Simulation summary

According to RPBE//r2SCAN+rVV10, the reaction Hf(MeCp)2Me2 → C14H19Hf* + H* (by C-H scission; Hf(MeCp)2Me2 = dimethylbis(methylcyclopentadienyl)hafnium) on Ru (0001), bare (A = 1.57 nm² per cell) (remark: not checked against measurements) has a reaction energy (from the separated reactants to the adsorbed products, with the surface annealed) of 0.99 eV.

According to r2SCAN+rVV10, the reaction AlCl3 → AlCl2* + Cl* at a full inhibitor layer of butanethiol (bound by BuSH → C4H9S* + ½ H2; 6.1 per nm²), less one molecule per cell, on W (110), bare (A = 1.48 nm² per cell) (remark: not checked against measurements; the inhibitors move aside, over an unknown barrier; the reference layer relaxed to a lower form) has a reaction energy (from the separated reactants to the adsorbed products) of -1.85 eV.

According to r2SCAN+rVV10, the reaction O-H* + MoO2Cl2 → O-MoO2Cl* + HCl at a full inhibitor layer of (dimethylamino)dimethyl(octyl)silane (bound by SiMe2(nOct)(NMe2) + H* → SiC10H23* + C2H7N; 2.7 per nm²) on non-crystalline Al2O3 with 7.2 surface OH groups per square nanometer (A = 1.11 nm² per cell) (remark: not checked against measurements; one patch of a glass that a learned potential made; the slab has a lower form) has a reaction energy (from the separated reactants to the separated products) of 0.10 eV.

According to transition-state theory on r2SCAN+rVV10, the reaction [C2H5S]* + MoCl5 → Cl* + [C2H5S]MoCl4* at a full inhibitor layer of diethyl disulfide (bound by Et2S2 → 2 C2H5S*; 2.8 per nm²) on bare TiN(100) (1.78 nm² cell, gas at 10 Pa) (remark: not checked against measurements; from a constrained structure, not a true saddle; its electronic state is in doubt; the adsorbed precursor is ionized, so this holds only at about one per cell; the top may be a constrained point on the way into the layer; with estimated vibrations) has a log10 of the prefactor of the reaction from the adsorbed state in s⁻¹ (400 °C) of 11.2 and a log10 of the rate constant of the reaction from the adsorbed state in s⁻¹ (400 °C) of 7.5.